Simulation summary

LuPtNiSi2 (I4mm) | DFT (LDA) | density of states within about 0.2 eV of the Fermi level: 0.404 states/eV per atom
ZrTiP2Cl2, free-standing 2D crystal, strained +1% along both in-plane axes | DFT (LDA) (remark: doubtful) | density of states within about 0.2 eV of the Fermi level: 0.120 states/eV per atom
WP (F-43m) | DFT-r2SCAN | density of states within about 0.2 eV of the Fermi level: 1.303 states/eV per atom | mean Fermi velocity: 3.617 10⁵ m/s
L12 TiAl3 (Pm-3m) | DFT-r2SCAN | density of states within about 0.2 eV of the Fermi level: 0.539 states/eV per atom | mean Fermi velocity: 5.455 10⁵ m/s | energy relative to the C2/m structure: -251.5 meV/atom
Ge3C2 (Cm), +1.5% equibiaxial strain in (001) | DFT-PBE | density of states within about 0.2 eV of the Fermi level: 0.221 states/eV per atom | energy relative to the unstrained cell: 2.403 meV/atom | mean in-plane stress, positive in tension: 2.029 GPa
RuNi2Al (Fm-3m) | DFT-PBEsol | density of states within about 0.2 eV of the Fermi level: 1.389 states/eV per atom | mean Fermi velocity: 1.486 10⁵ m/s | spin polarisation near the Fermi level: -49.86 % | largest spin moment on one atom: 0.535 μB
rock salt TaN | DFT (LDA) | density of states within about 0.2 eV of the Fermi level: 0.359 states/eV per atom | mean Fermi velocity: 10.53 10⁵ m/s | shear modulus (Hill average): 140.4 GPa | Young's modulus (Hill average): 374.8 GPa | elastic constant C11: 833.0 GPa | elastic constant C12: 150.3 GPa; vs experimental value: TaN (hexagonal): Young's modulus = 590 GPa
Zr3CN2 (Immm) | DFT-PBEsol | density of states within about 0.2 eV of the Fermi level: 0.293 states/eV per atom
MnCoPdNi (Pmmm) | DFT-PBE (remark: doubtful) | density of states within about 0.2 eV of the Fermi level: 1.081 states/eV per atom
ZrTiSi2 (P21/m), +1.6% biaxial strain in the (001) plane | DFT-PBE | density of states within about 0.2 eV of the Fermi level: 0.307 states/eV per atom | energy relative to the unstrained cell: 6.581 meV/atom | mean in-plane stress, positive in tension: 4.064 GPa
HfRuC (P-62m) | r²SCAN+rVV10 | density of states within about 0.2 eV of the Fermi level: 0.448 states/eV per atom
LaB2C2 (P4/mbm), +1% biaxial strain in the (001) plane | DFT-PBEsol | density of states within about 0.2 eV of the Fermi level: 0.207 states/eV per atom
CePdGa6 (P4/mmm) | WC (remark: doubtful) | density of states within about 0.2 eV of the Fermi level: 0.922 states/eV per atom | spin polarisation near the Fermi level: 56.08 %
FeRe2CSn (P4/mmm) | DFT-PBEsol (remark: not the ground state) | density of states within about 0.2 eV of the Fermi level: 0.955 states/eV per atom | spin polarisation near the Fermi level: -40.54 % | largest spin moment on one atom: 1.214 μB
RuMoN2 (R-3m), at 6 GPa | DFT-PBEsol | density of states within about 0.2 eV of the Fermi level: 0.657 states/eV per atom | mean Fermi velocity: 4.846 10⁵ m/s
SiC (P-6m2) | r²SCAN+D3(BJ) | density of states within about 0.2 eV of the Fermi level: 0.259 states/eV per atom | mean Fermi velocity: 11.51 10⁵ m/s
SiTeBr2 (C2/m) | DFT-r2SCAN (remark: doubtful) | density of states within about 0.2 eV of the Fermi level: 0.238 states/eV per atom
RuNiAl2 (P4/mmm), -1% equibiaxial strain in (110) | DFT-PBE | density of states within about 0.2 eV of the Fermi level: 0.348 states/eV per atom | mean Fermi velocity: 5.342 10⁵ m/s
Si5Ge3Sn2 (R3m) | DFT-r2SCAN | density of states within about 0.2 eV of the Fermi level: 0.173 states/eV per atom
GaNbZr2H6 (Amm2), P = 1.5 GPa | DFT-PBE | density of states within about 0.2 eV of the Fermi level: 0.369 states/eV per atom
SrCaPb2O6 (P4/mmm) | DFT-r2SCAN (remark: doubtful) | density of states within about 0.2 eV of the Fermi level: 0.052 states/eV per atom
PbTiCSn (P3m1) | PW91 | density of states within about 0.2 eV of the Fermi level: 0.636 states/eV per atom | mean Fermi velocity: 2.622 10⁵ m/s
monoclinic BaBiO3 (C2/m), biaxially strained by +3% in the (100) plane, cell otherwise fixed | PBE+D3(BJ) | density of states within about 0.2 eV of the Fermi level: 0.051 states/eV per atom | energy relative to the unstrained cell: 23.01 meV/atom | mean in-plane stress, positive in tension: 6.621 GPa
Pb2TiNbO6 (P4/mmm) | DFT-PBE | density of states within about 0.2 eV of the Fermi level: 0.243 states/eV per atom | largest spin moment on one atom: 0.000 μB